Computed values

DFT-r2SCAN predicts that Hf5CuPb3 [P63/mcm, no. 193] has a mean atoms-in-molecules (AIM) charge on Hf of 1.18 e, a mean atoms-in-molecules (AIM) charge on Cu of -1.37 e and a mean atoms-in-molecules (AIM) charge on Pb of -1.50 e. r2SCAN+rVV10 gives Cs2KAu3As2 [R-3m, no. 166] a mean atoms-in-molecules (AIM) charge on Cs of 0.72 e, a mean atoms-in-molecules (AIM) charge on K of 0.84 e, a mean atoms-in-molecules (AIM) charge on Au of -0.41 e and a mean atoms-in-molecules (AIM) charge on As of -0.52 e. DFT-r2SCAN gives LaFeGe [P4/nmm, no. 129] a mean atoms-in-molecules (AIM) charge on La of 1.22 e, a mean atoms-in-molecules (AIM) charge on Fe of 0.04 e and a mean atoms-in-molecules (AIM) charge on Ge of -1.26 e. DFT-r2SCAN predicts that ScPSe [Pnma, no. 62] has a mean atoms-in-molecules (AIM) charge on Sc of 1.72 e, a mean atoms-in-molecules (AIM) charge on P of -0.61 e and a mean atoms-in-molecules (AIM) charge on Se of -1.11 e. DFT-r2SCAN predicts that PaFeAsN [P4/nmm] has a mean atoms-in-molecules (AIM) charge on Pa of 2.33 e, a mean atoms-in-molecules (AIM) charge on Fe of 0.41 e, a mean atoms-in-molecules (AIM) charge on As of -1.21 e and a mean atoms-in-molecules (AIM) charge on N of -1.53 e. r2SCAN+rVV10 predicts that ThH2I2 [R-3m, no. 166] has a mean atoms-in-molecules (AIM) charge on Th of 2.23 e, a mean atoms-in-molecules (AIM) charge on H of -0.59 e and a mean atoms-in-molecules (AIM) charge on I of -0.52 e. r2SCAN+rVV10 gives palladium(IV) oxide (PdO2) [P63mc, no. 186] a mean atoms-in-molecules (AIM) charge on Pd of 1.49 e and a mean atoms-in-molecules (AIM) charge on O of -0.74 e. DFT-r2SCAN gives Pu2C3-type Yb2C3 a mean atoms-in-molecules (AIM) charge on Yb of 1.52 e and a mean atoms-in-molecules (AIM) charge on C of -1.01 e. r2SCAN+rVV10 gives C16H17N3O3 [P-1, no. 2] a mean atoms-in-molecules (AIM) charge on C of 0.10 e, a mean atoms-in-molecules (AIM) charge on H of 0.07 e, a mean atoms-in-molecules (AIM) charge on O of -0.82 e and a mean atoms-in-molecules (AIM) charge on N of -0.12 e. DFT-r2SCAN predicts that Zr4CoP [P4/mcc, no. 124] has a mean atoms-in-molecules (AIM) charge on Zr of 0.85 e, a mean atoms-in-molecules (AIM) charge on Co of -1.79 e and a mean atoms-in-molecules (AIM) charge on P of -1.61 e. DFT-r2SCAN predicts that SrMgSn [P63mc, no. 186] has a mean atoms-in-molecules (AIM) charge on Sr of 1.31 e, a mean atoms-in-molecules (AIM) charge on Mg of 1.31 e and a mean atoms-in-molecules (AIM) charge on Sn of -2.63 e. DFT-r2SCAN predicts that LiSb4F13 [I-4, no. 82] has a mean atoms-in-molecules (AIM) charge on Li of 0.95 e, a mean atoms-in-molecules (AIM) charge on Sb of 2.26 e and a mean atoms-in-molecules (AIM) charge on F of -0.77 e.